Computed values

Formula & Symmetry & System & Method & Remark & Result \\
\hline
TaWRu6 & P4/mmm, tetragonal & neutral Ta_W defect, 32-atom supercell, elemental reference states & GGA-PBEsol & - & defect formation energy -0.58 eV \\
Al3BNP3 & Cm & - & r2SCAN meta-GGA & - & theoretical smallest direct gap 0.560 eV \\
CsScCdCl6 & P312, trigonal & (11-20) facet, 10.0-Å-thick slab & HSE06 hybrid DFT & - & theoretical E_g 4.81 eV \\
LaSnSe & P4/nmm & (100) surface, 12.5 Å film & GGA-PBEsol & - & workfunction 3.74 eV \\
CsCaMnCl6 & C2, monoclinic & neutral Cu_i defect, calculated in a cell of 27 atoms & HISS & - & theoretical largest eigenvalue gap in the neighborhood of the Fermi level 2.333 eV; theoretical energy of the lowest unoccupied state relative to the highest occupied state 1.321 eV; net spin magnetisation per cell 15 Bohr magnetons; maximum spin magnetic moment on a single atom 4.547 Bohr magnetons \\
Ga2Te5 & I4/m & Cr substituting for Te (4-fold site), 1 in 20 & PBEsol+DMFT & - & max. long-lived d moment (PM state) 4.294 Bohr magnetons; largest unscreened (instantaneous) d-shell local moment 4.368 Bohr magnetons \\
Co4PdNi & P3m1, trigonal & - & GGA-PBEsol & without LO-TO splitting & maximum zone-center phonon frequency (no LO-TO splitting) 306 cm-1 \\
AgBC4N4 & P-43m & Cr substituting for Ag, 1 in 4 & r2SCAN+rVV10 & - & theoretical largest eigenvalue gap in the neighborhood of the Fermi level 2.015 eV; theoretical energy of the lowest unoccupied state relative to the highest occupied state 2.015 eV \\